First-principles data

We ran revPBE on trigonal indium aluminum antimonide (In$_{2}$AlSb$_{3}$) (P3m1, No. 156) (remark: doubtful: it includes the strain energy of another functional's geometry) and found that its formation energy is -0.16 eV per atom. When a two-dimensional (2D) nanosheet of MoTe$_{2}$ (molybdenum(IV) telluride) (bilayer, 180° twist, Te on top of Te) is calculated with rev-vdW-DF2, the E$_{vac}$ − E$_{VBM}$ is 5.10 eV.